{"compound": "tetragonal Na2UNbO6", "space_group": "P4mm, no. 99", "method": "r2SCAN+U", "mean Bader basin volume (Na) [Å³]": 9.6, "mean Bader basin volume (U) [Å³]": 15.4, "mean Bader basin volume (Nb) [Å³]": 9.4, "mean Bader basin volume (O) [Å³]": 16.3}
{"compound": "monoclinic Cu3Zn3(AsO4)4", "space_group": "P21/c, no. 14", "method": "r²SCAN", "energy above hull [meV/atom]": 27, "cohesive energy [eV/atom]": 4.10, "density [g/cm³]": 5.02}
{"compound": "orthorhombic Ti3InO", "space_group": "Imma, no. 74", "method": "r²SCAN", "nearest neighbours (Ti–O) [Å]": 2.03, "nearest neighbours (Ti–In) [Å]": 2.92}
{"compound": "HgTl2Te", "space_group": "R-3m", "method": "r2SCAN+rVV10", "energy above hull [meV/atom]": 23, "cohesive energy [eV/atom]": 2.22, "density [g/cm³]": 9.53, "formation energy with spin-orbit coupling [eV/atom]": -0.178}
{"compound": "orthorhombic Sc6RhZn5", "space_group": "Cmmm, no. 65", "method": "r²SCAN", "nearest neighbours (Sc–Rh) [Å]": 2.81, "nearest neighbours (Sc–Zn) [Å]": 2.84}
{"compound": "cubic Ca8PdN4", "space_group": "F-43m, no. 216", "method": "r²SCAN", "field gradient Vzz (Pd) [×10²¹ V/m²]": 0.00, "field gradient Vzz (N) [×10²¹ V/m²]": -0.71, "field gradient's asymmetry (N)": 0.00, "quadrupole coupling size (N) [MHz]": 0.351, "highest NQR line (N) [MHz]": 0.263}
{"compound": "Ba2Zn6Sn3", "space_group": "P-62m", "method": "r²SCAN", "formation energy [eV/atom]": -0.34}
{"compound": "orthorhombic Sc2Cu2Zn", "space_group": "Immm, no. 71", "method": "r²SCAN", "quadrupole coupling size (Cu) [MHz]": 33.5, "highest NQR line (Cu) [MHz]": 16.8, "field gradient Vzz (Zn) [×10²¹ V/m²]": 5.75, "field gradient's asymmetry (Zn)": 0.15, "quadrupole coupling size (Zn) [MHz]": 17.0, "highest NQR line (Zn) [MHz]": 5.06}
{"compound": "monoclinic Ba8Ag2P", "space_group": "C2/m, no. 12", "method": "r²SCAN", "mean Bader charge (Ba) [e]": 0.68, "mean Bader charge (Ag) [e]": -1.74, "mean Bader charge (P) [e]": -1.93}
{"compound": "tetragonal TiV2Cr", "space_group": "P4/mmm, no. 123", "method": "r²SCAN", "electrons per atom (filled shells, Ti 3d)": 3.0, "band centre from the Fermi level (filled shells, Ti 3d) [eV]": -1.27, "electrons per atom (filled shells, V 3d)": 3.9, "band centre from the Fermi level (filled shells, V 3d) [eV]": -1.42, "electrons per atom (filled shells, Cr 3d)": 5.2, "band centre from the Fermi level (filled shells, Cr 3d) [eV]": -1.66}
{"compound": "orthorhombic Na3PaSe4", "space_group": "Cmmm, no. 65", "method": "r2SCAN+rVV10", "field gradient Vzz (Pa) [×10²¹ V/m²]": -23.7, "field gradient's asymmetry (Pa)": 0.79}
{"compound": "orthorhombic Re2O3(PO4)2", "space_group": "Pnma, no. 62", "method": "r2SCAN shifted to the HSE06 gap", "refractive index at 589 nm (along a)": 4.35, "refractive index at 589 nm (along b)": 2.08, "refractive index at 589 nm (along c)": 3.79}
{"compound": "hexagonal SrIr3Ge2", "space_group": "P6/mmm, no. 191", "method": "r²SCAN", "states at the Fermi level per eV per atom of its element (Sr 4d)": 0.17, "states at the Fermi level per eV per atom of its element (Ir 5d)": 0.45, "states at the Fermi level per eV per atom of its element (Ge 4s)": 0.040, "states at the Fermi level per eV per atom of its element (Ge 4p)": 0.25}
{"compound": "monoclinic K2PbNpCl8", "space_group": "P2/m, no. 10", "method": "r2SCAN+rVV10", "sizes of spin moments (with spin-orbit coupling, Np) [μB]": 2.77, "net spin moment (with spin-orbit coupling) [μB per formula unit]": 2.88}
{"compound": "monoclinic Sr3Ni2Ge4", "space_group": "C2/m, no. 12", "method": "r²SCAN", "bulk modulus [GPa]": 63}
{"compound": "chursinite (Hg3AsO4)", "method": "HSE", "calculated least direct gap [eV]": 2.15, "calculated band gap with spin-orbit coupling [eV]": 1.67, "calculated least direct gap with spin-orbit coupling [eV]": 2.16}
{"compound": "orthorhombic Zr4BN2", "space_group": "Cmcm, no. 63", "method": "r²SCAN", "states at the Fermi level per eV per atom of its element (Zr 4d)": 0.43, "states at the Fermi level per eV per atom of its element (B 2p)": 0.12, "states at the Fermi level per eV per atom of its element (N 2p)": 0.069}
{"compound": "rhombohedral Cu6Zn8Ge", "space_group": "R-3, no. 148", "method": "r²SCAN", "resistivity times mean free path along worst axis [×10⁻¹⁶ Ω m²]": 15.5}
{"compound": "trigonal TiMo2Se4S2", "space_group": "P3m1, no. 156", "method": "r2SCAN+rVV10", "interband ε2 (0.5 eV)": 0.20, "interband ε2 (0.75 eV)": 0.48, "interband ε2 (1 eV)": 0.64, "interband ε2 (1.25 eV)": 2.0, "interband ε2 (1.5 eV)": 3.3, "interband ε2 (2 eV)": 6.0}
{"compound": "cubic Ba2AgSb", "space_group": "Fm-3m, no. 225", "method": "r2SCAN+rVV10", "gap slope with pressure [meV/GPa]": -23.5, "calculated gap slope with log volume [eV]": 0.78, "calculated least direct gap slope with log volume [eV]": 0.90, "hydrostatic bulk modulus [GPa]": 33.0}
{"compound": "hexagonal BaGePoO6", "space_group": "P-6c2, no. 188", "method": "r2SCAN+SOC", "valence spin splitting [meV]": 1, "conduction spin splitting [meV]": 0.00}
{"compound": "triclinic ZnMnSiO5", "space_group": "P-1, no. 2", "method": "r2SCAN+U", "field gradient Vzz (Zn) [×10²¹ V/m²]": -8.40, "field gradient's asymmetry (Zn)": 0.90, "quadrupole coupling size (Zn) [MHz]": 24.8, "highest NQR line (Zn) [MHz]": 6.66, "field gradient Vzz (Si) [×10²¹ V/m²]": -1.92, "field gradient's asymmetry (Si)": 0.45}
{"compound": "rhombohedral Fr3Ag3As2", "space_group": "R-3m, no. 166", "method": "r2SCAN+rVV10", "field gradient Vzz (Ag) [×10²¹ V/m²]": -20.9, "field gradient's asymmetry (Ag)": 0.13, "field gradient Vzz (As) [×10²¹ V/m²]": 2.86, "field gradient's asymmetry (As)": 0.00, "quadrupole coupling size (As) [MHz]": 21.5, "highest NQR line (As) [MHz]": 10.8}
{"compound": "rhombohedral Hf2Pd3Cu3", "space_group": "R32, no. 155", "method": "r²SCAN", "absorption of a small sphere in water (400 to 700 nm) [μm²/μm³]": 11, "absorption of a small sphere in water (700 to 1350 nm) [μm²/μm³]": 3.2}
{"compound": "Zr2Zn3In", "space_group": "Fmmm", "method": "r²SCAN", "volume [Å³/atom]": 18.3}
{"compound": "cubic Y6Mg23Sn", "space_group": "Fm-3m, no. 225", "method": "r²SCAN", "mean Bader charge (Y) [e]": 1.33, "mean Bader charge (Mg) [e]": -0.25, "mean Bader charge (Sn) [e]": -2.26}
{"compound": "tetragonal BaPdAuGe2", "space_group": "P4/nmm, no. 129", "method": "r²SCAN", "formation energy [eV/atom]": -0.59}
{"compound": "orthorhombic Sc2ZnIn5", "space_group": "Amm2, no. 38", "method": "r²SCAN", "volume [Å³/atom]": 21.7}
{"compound": "orthorhombic Pd5PtAu6", "space_group": "Immm, no. 71", "method": "r²SCAN", "reflectance (450 nm) [%]": 51, "reflectance (550 nm) [%]": 58, "reflectance (633 nm) [%]": 62, "reflectance (650 nm) [%]": 63}
{"compound": "monoclinic Ca2CuSn2", "space_group": "C2/m, no. 12", "method": "r²SCAN", "resistivity times mean free path along worst axis [×10⁻¹⁶ Ω m²]": 39.6}
{"compound": "parsonsite (Pb2UO2(PO4)2)", "method": "r²SCAN", "electron density of states mass [m_e]": 30, "effective density of conduction states at 300 K [per cm³]": 4.2e+21, "distance to the next conduction band [eV]": 0.07, "hole mass [m_e]": 3.1, "hole density of states mass [m_e]": 5.1, "effective density of valence states at 300 K [per cm³]": 2.9e+20}
{"compound": "monoclinic Pb2HgO2IBr", "space_group": "Cm, no. 8", "method": "r2SCAN shifted to the HSE06 gap+SOC", "calculated onset above band gap [eV]": 0.47, "onset of direct absorption at 10 per μm [eV]": 3.37, "direct absorption at 589 nm [per μm]": 0.00, "efficiency of an ideal solar cell 0.5 μm thick by direct absorption [%]": 3.9}